DFT results

According to GGA-PBEsol, V_Si^{0} in La2Al3Si in P-6m2, no. 187 (24-atom simulation cell) has a density of states within about 0.4 eV of the Fermi energy of 0.611 states/eV per atom.
According to WC, the (0001) surface of GaAs (gallium arsenide) in R-3m, no. 166 (20.0-Å-thick slab) (remark: doubtful: it includes the strain energy of another functional's geometry) has a surface energy γ of 1.27 J/m^2. Experiment gives GaAs (F-43m) a surface energy of 0.76 J/m² (single crystal, (110) face, double cantilever beam).
At the PET-OMAD-S (machine-learned potential) level, V_Ta^{0} in TaWS2Se2 in P3m1, no. 156 (24-atom cell, chemical potentials of the pure elements) (remark: doubtful: it includes the strain energy of another functional's geometry) shows an E_f of 4.72 eV.
According to GGA-PBE, V_Ag^{0} in MgAg2Al in Fm-3m, no. 225 (32-atom simulation cell) has an avg. 1NN radial relaxation around the defect (+ outward, − inward) of -0.096 Å and a greatest distance moved by any host atom of 0.199 Å.
According to GGA-PBEsol, the (0001) surface of hcp Ni in P63/mmc (18.1 Å film) has a surface energy γ of 2.21 J/m^2. When Ni (Fm-3m) is measured, the mean surface energy is 2.28 J/m² (solid-vapor surface).
At the GGA-PBEsol level, a (001) film of LuS (about 11 Å thick, with Sc for the outermost Lu) shows a calculated band-gap energy of 0.00 eV.
According to PET-MAD-S 1.6+D3(BJ) (machine-learned potential), a 2D slab of HfZrS4 in P2/m, no. 10 (1-layer) has a formation enthalpy of -1.82 eV per atom.
At the PBE+D3(BJ) level, BiSb3Se2Te2S2 in Cm, no. 8 shows a formation enthalpy of -0.24 eV per atom.
According to HSE06@PBE, a 2D slab of BiSbTe3 in R3m, no. 160 (1-layer) has a calculated band-gap energy of 1.23 eV.
According to EAM (force field), FeCoPtNi9 in P3m1, no. 156 has a vt (polycrystal) of 2.678 km/s and a Debye temperature from elastic wave velocities of 400.9 K.
According to GGA-PBE, the (001) surface of face-centered cubic lithium (12.9-Å-thick slab) has a density of states within about 0.2 eV of the Fermi energy of 0.507 states/eV per atom.
At the HSE level, the (110) surface of tetragonal zircon bismuth vanadate (10.3-Å-thick slab) shows a conduction band minimum below the vacuum level of 4.77 eV.
At the LDA level, silver indium telluride chalcopyrite shows a compression modulus of 53 GPa. In the lab, it shows a bulk modulus of 29.6 GPa (chalcopyrite).
According to GGA-PBEsol, V_S^{0} (next to 1 Cd and 3 Zn) in CdZn2S2Se in P3m1, no. 156 (24-atom simulation cell) has an avg. 1NN radial relaxation around the defect (+ outward, − inward) of -0.153 Å and a greatest distance moved by any host atom of 0.908 Å.
At the GGA-PBE level, the (001) surface of B20 CoSi in P213 (11.0 Å film) (remark: doubtful: it includes the strain energy of another functional's geometry) shows a surface energy γ of 1.88 J/m^2.
At the PBE+D3(BJ) level, a sheet of YBiI6 in R3 (2 layers) shows a cleavage energy Ecl of 0.21 J/m^2.